First-principles data

1. cubic AlGa3Pt4 (#229): LDA (remark: doubtful: it includes the strain energy of another functional's geometry) formation energy -0.6 eV per atom
2. LiPN2 (I-42d): HSE06@PBE calculated smallest direct gap 5.969 eV
3. orthorhombic AuP3Si2 (#44): PET-OMat-S+D3(BJ) (machine-learned potential) bulk modulus 102 GPa
4. tetragonal AlFe6Ge (#123): PBEsol volume 12 Å³ per atom